Simulation summary

| formula | symmetry | system | functional | remark | result |
|---|---|---|---|---|---|
| baddeleyite-type HfO₂ | - | As substitutional on O, Wyckoff position 4e, coordinated by 3 Hf and 1 O at an average distance of 2.19 Å | DD-RSH-CAM | - | nearest-neighbor As-O distance (charge state +7) 1.73 Å; off-center displacement of As (charge state +7) 2.59 Å |
| α-cristobalite SiO₂(101) with 4.9 Q3 silanols per nm² | - | etch step (*O)SiF3 + HF(g) + HF(g) → *OH + HF(g) + SiF4(g) (HF breaking the last Si-O back bond, with a second HF as the proton's relay; once the site has reacted with 2 HF), simulation cell with a 1.63 nm² cross-section parallel to the surface | rev-vdW-DF2//r2SCAN+rVV10 | r2SCAN+rVV10 missed its lab check on barriers; a higher saddle may lie on the way; the saddle covers only a later part of the step | reaction barrier with respect to the adsorbed reactant 1.42 eV; ETS relative to the separated reactants 0.16 eV |
| monoclinic ZrO₂ | P2₁/c | Al substitutional on Zr next to an Al substitutional on Zr, charge -2, atom: Al with 6 O at 1.87 to 2.26 Å, part of the defect | HSE06 ΔSCF on r2SCAN geometries | such values missed their lab check, which had only other elements | Al 2p core-level binding energy shift relative to substitutional Al on the Zr site in charge state -1 -0.43 eV |
| Mn-decorated Σ13(431)/[-111] STGB in bcc-Mo | - | occupying Mo lattice sites, 0.99 solutes per nm² | LDA | the functionals differ on the solute's moment | magnetic moment of the Mn solute 0.00 Bohr magnetons |
| amorphous In-Ga-O with In:Ga = 2:1 | - | O atom (bonded to 2 In and 1 Ga; 1.83 Å from the defect) at interstitial H (charge +1; as a hydroxyl; nearest metals In at 2.5 Å, In at 2.6 Å, Ga at 2.6 Å, In at 3.0 Å and In at 3.3 Å) | LAK on r2SCAN geometries | such values missed their lab check; a learned potential made the glass | electric quadrupole coupling constant C_Q of the O-17 nucleus -2.95 MHz |
| diamond cubic Si | - | Sb substitutional next to a Pt substitutional, total spin moment of 1 μB in the 0 charge state and 0 μB in the -1 charge state | HSE06 | the spin is unsure; such values missed their lab check | PL FWHM (0 K, hole capture, initial charge -1) 0.11 eV |
| pristine α-Al₂O₃(1-102) | - | ordered monolayer of the sulfonic acid C10H5F17O3S (R-SO3H → RSO3* + H*, R = 1H,1H,2H,2H-perfluorodecyl, H* on a surface anion), Γ = 3.08 molecules nm⁻², 3/cell | BEEF-vdW on rev-vdW-DF2 geometries | not checked against measurements | per-molecule reaction energy ΔEr (from the uncoated surface and gaseous reactant, ΔEr < 0 favorable) -3.79 eV |
| layered hexagonal (held flat) Zn0.67Mg0.33O with Li on 4.17% of the cation sites and compensating vacancies on 2.08% of the O sites | - | stress-free, one quasi-random Zn30Mg16Li2O47 cell | LDA | not checked against measurements | energy relative to the wurtzite phase 31.2 meV per formula unit |
| initially bare MgO(100), then modified (O replaced by 2 F: 11.4 per nm²) | - | recoil ejection of MgF from the surface, kick along the outward normal to the group MgF as a whole with ligands that it shared with its neighbours, which has 4 Mg-F and 1 F-Mg bonds to the surface and whose Mg lies 0.45 Å below the highest atom, 1.41 nm² cell at 0 K, one trajectory after a recoil of 13.8 eV | r2SCAN molecular dynamics | - | z(60.04 fs) − z(0) for MgF 3.51 Å; z(74.71 fs) − z(0) for MgF 4.04 Å; z(90.9 fs) − z(0) for MgF 4.52 Å; z(110.11 fs) − z(0) for MgF 5.01 Å |
| amorphous mixed oxide of indium, gallium and zinc in the atomic proportions 3:1:1 | - | O atom (bonded to 3 In and 1 Ga; 3.26 Å from the defect) at an O vacancy with one H 2.2 Å away (charge -1; as H on metal; the missing O was bonded to 2 In and 1 Zn; the metals nearest to the vacant site are In at 1.6 Å, Zn at 1.7 Å, In at 2.4 Å, Ga at 3.3 Å and In at 3.5 Å) | LAK on r2SCAN geometries | such values missed their lab check; a learned potential made the glass; it may ionize in a larger cell; metals trap two of the electrons, and in HSE06 such forms are almost never as stable as charge +1 | electric quadrupole coupling constant C_Q of the O-17 nucleus -2.07 MHz |
| 4H-SiC | P63mc | Mg on Si's site next to P on C's site, on the quasi-cubic site of C and the quasi-cubic site of Si, net spin 3 μB at charge +2 and 2 μB at charge +1 | HISS | the spin is unsure; such values missed their lab check | emission FWHM at 0 K for electron capture in charge state +2 0.43 eV |
| bare (111)-oriented copper surface | - | surface Cu atom (bonded to 9 Cu, and to O of the adsorbate; 0.1 Å above the adsorbate-free surface's top heavy atom) beside intact adsorbed POCl3, adsorbed at an areal density of 1.14/nm² | r2SCAN on r2SCAN+rVV10 geometries | at best metastable, as a reacted form is lower | Bader atomic charge q(Cu) in the electronic ground state 0.14 e; QTAIM charge of Cu in the presence of the core hole, including the hole's charge 0.64 e |